DFT results

Within r2SCAN, Ga_Si in Y2RuFeSi2 (P-4m2, #115) (1 out of 8) is found to have a substitution energy E_sub of 0.93 eV.
Within HSE06, N substituting for O (site 1 of 3) in SnGa2O4 (Ama2) (1 in 24) (remark: doubtful: it includes the strain energy of another functional's geometry) is found to have a substitution energy E_sub of 4.53 eV.